Calculated properties

| crystal | system | method | remark | result |
|---|---|---|---|---|
| clean α-Al<sub>2</sub>O<sub>3</sub>(0001) slab | surface Al atom (bonded to 3 O, and to N of the adsorbate; 0.4 Å above the adsorbate-free surface's top heavy atom) beside reacted SiH3(NiPr2) (split into C6H16NSi (on Al and O) and H (on Al)), coverage 0.73 × 10¹⁴ cm⁻² | r2SCAN on r2SCAN+rVV10 geometries | other products may be lower | Bader charge of Al (ground state) 2.46 e; Bader charge of Al (with the core hole, counting its charge) 2.89 e |
| AlN | C interstitial, charge +4, atom: Al with 4 N at 1.79 to 1.96 Å and 1 C at 2.20 Å, 2.2 Å from the defect | DFT (r2SCAN) | - | Bader charge of Al (ground state) 2.39 e; change in the Bader charge of Al (from the perfect crystal) -0.01 e |
| bare RuAl(110) | surface Al atom (bonded to 6 Ru and Al, and to F of the adsorbate; 0.1 Å above the adsorbate-free surface's top heavy atom) beside reacted WF6 (split into F4W (on Al and Ru) and 2 × F (on Al and Ru)), coverage 1.00 per nm² | r2SCAN on r2SCAN+rVV10 geometries | other products may be lower | Bader charge of Al (ground state) 1.94 e; Bader charge of Al (with the core hole, counting its charge) 0.68 e |
| NH<sub>2</sub>/NH-terminated β-Si<sub>3</sub>N<sub>4</sub>(0001) with 6.0 NH<sub>2</sub> nm⁻² and 6.0 NH nm⁻² | Al atom (bonded to 3 N, and to N of the surface) of intact adsorbed Al(NMe2)3, coverage 0.67 × 10¹⁴ cm⁻² | r2SCAN on r2SCAN+rVV10 geometries | - | Bader charge of Al (ground state) 2.42 e; Bader charge of Al (with the core hole, counting its charge) 2.75 e; adsorbate's gain of Bader electrons with the core hole (which overstates the charge transfer) 0.18 |
| clean (110)-oriented NiAl surface | surface Al atom (bonded to 6 Ni and 2 Al, and to O of the adsorbate; 0.4 Å above the adsorbate-free surface's top heavy atom) beside intact adsorbed SiMe3(OMe), coverage 1.08 × 10¹⁴ cm⁻² | r2SCAN on r2SCAN+rVV10 geometries | - | Bader charge of Al (ground state) 1.68 e; Bader charge of Al (with the core hole, counting its charge) 0.30 e |
| pristine Al(111) | surface Al atom (bonded to 6 Al, and to C of the adsorbate; 0.6 Å above the adsorbate-free surface's top heavy atom) beside reacted InMe3 (split into C2H6In (on Al) and CH3 (on Al)), coverage 0.91 × 10¹⁴ cm⁻² | r2SCAN on r2SCAN+rVV10 geometries | other products may be lower | Bader charge of Al (ground state) 1.00 e; Bader charge of Al (with the core hole, counting its charge) -0.25 e |